First-principles data

Compound & System & Method & Remark & Result \\
\hline
reaction Ir(acac)3* → Ir(acac)2* + acac* on Si-terminated IrSi(011) (axes b < a < c) & acac: acetylacetonate & rev-vdW-DF2 & DFT didn't follow the whole path & Ir-O distance in the transition state (breaking bond) 2.07 Å; magnitude of the transition state's imaginary frequency (rigid slab) 76 cm-1; net Bader charge on the adsorbate in the transition state -1.04 e; zero-point correction to the forward barrier -0.06 eV \\
the reaction Ir(acac)3* → Ir(acac)2* + acac* on Ir(111) precovered with 3.7 NH per nm² & 1.61 nm² cell, acac: acetylacetonate & rev-vdW-DF2 & the search may have missed a lower arrangement of the layer & Ir-O distance in the transition state (breaking bond) 2.31 Å; magnitude of the transition state's imaginary frequency (rigid slab) 144 cm-1; net Bader charge on the adsorbate in the transition state -0.97 e; zero-point correction to the forward barrier -0.13 eV \\
the reaction Ir(acac)(CO)2* + H* → Ir(CO)2* + Hacac* on Al/Ir-terminated IrAl(110) & Hacac: acetylacetone (enol), acac: acetylacetonate & rev-vdW-DF2 & the saddle is only one stage's, and another may be higher; DFT didn't follow the whole path & Ir-O distance in the transition state (breaking bond) 2.19 Å; O-H distance in the transition state (forming bond) 1.29 Å; magnitude of the transition state's imaginary frequency (rigid slab) 1301 cm-1; net Bader charge on the adsorbate in the transition state -1.30 e; zero-point correction to the forward barrier -0.09 eV \\